K2O6S2Zn (#166); SevenNet-0 (machine-learned potential); elastic stiffness coefficient c44 14.73 GPa; highest phonon frequency at q = 0 for the cell used in the calculation 916.8 cm^-1; Poisson's ratio ν_H in the Hill approximation 0.300; isotropic aggregate V_P 5.012 km s⁻¹; transverse elastic wave velocity in the polycrystal 2.680 km s⁻¹; elastic Debye temperature θ_D 367.8 K
Ba5O2PbSnSr (#123); SevenNet-0+D3(BJ) (machine-learned potential); elastic stiffness coefficient c44 19.64 GPa; highest phonon frequency at q = 0 for the cell used in the calculation 302.5 cm^-1; ΔE_mix vs. P4/mmm Sr6PbSnO2 and P4/mmm Ba6PbSnO2 -0.058 meV/atom; Poisson's ratio ν_H in the Hill approximation 0.318; isotropic aggregate V_P 3.371 km s⁻¹; transverse elastic wave velocity in the polycrystal 1.740 km s⁻¹